Computed values

According to harmonic transition-state theory on optB88-vdW//rev-vdW-DF2, C2H5* → C2H4* + H* on D0₂₃-ZrAl3(110), Al-terminated (remark: the same calculation in rev-vdW-DF2 missed its lab check on barriers) has a log10(k_f/s⁻¹) at 200 °C of 0.4, a log10(k_f/s⁻¹) at 300 °C of 2.6, a log10(k_f/s⁻¹) at 400 °C of 4.1 and a lg(k_rev/s⁻¹) at 300 °C, site-normalised, unit coverages of 3.2.
At the r2SCAN ΔSCF on r2SCAN+rVV10 geometries level, a C atom (in C4H10GaO3; bonded to 3 H and C) of the adsorbed product of the step O-GaEt2* + O3 → O-GaEt(CH2CH2-OOOH)* (earlier: GaEt3 binds at O-H and loses Et as C2H6) on α-cristobalite SiO2(101) surface with 4.9 single silanol groups per nm² (coverage 0.61 per nm²) (remark: its lab check passed, but had no case like this; the product may have lower forms) shows a C 1s core-level binding energy (CLBE, from the surface's pre-adsorption vacuum level, aligned to one measured peak) of 290.19 eV.